Computed values

At the DFT (r2SCAN) level, the 99Ru Mössbauer spectrum of CaRu2Ga3 (P6/mmm) shows an isomer shift (IS) at the Ru site relative to Ru metal of -0.53 mm/s, a Ru quadrupole coupling constant of -0.11 mm/s, a principal EFG component Vzz at the Ru site of -1.37 ×10²¹ V/m² and a ruthenium electric field gradient (EFG) asymmetry parameter of 0.00.